Simulation summary

InGaZnO<sub>4</sub> in a low-density amorphous state at 5.53 g/cm³, O atom (bonded to 3 In; to 4 In without the defect; 2.52 Å from the defect) at an O vacancy holding two H (charge 0; as two H on metals; the missing O was bonded to 3 In and 1 Ga; nearest metals Ga at 1.9 Å, In at 2.3 Å, In at 2.4 Å, In at 2.8 Å and In at 3.6 Å)
functional: r2SCAN
remark: not checked against measurements; a learned potential made the glass; includes a lasting rearrangement of the glass; with the core hole its sign may differ
initial-state O 1s core-level binding energy shift relative to the O average in the defect-free film: 0.03 eV
initial-state ΔBE(O 1s) vs. the same atom without the defect: 0.19 eV

α-cristobalite SiO2(101) with 4.9 F per nm², ligand transfer F* + HCl → Cl* + HF, which hands Cl to a top Si atom (originally bonded to 3 O and 1 F), 1.63 nm² cell
functional: ωB97M-V//r²SCAN+rVV10 with a CCSD(T) cluster correction
remark: not checked against measurements
adsorption energy of the unreacted molecule (negative = exothermic): -0.19 eV
overall reaction energy, separated reactants to separated products: 0.55 eV
reaction energy from the separated reactants to the adsorbed products, before desorption: 0.36 eV
E<sub>des</sub>(product): 0.20 eV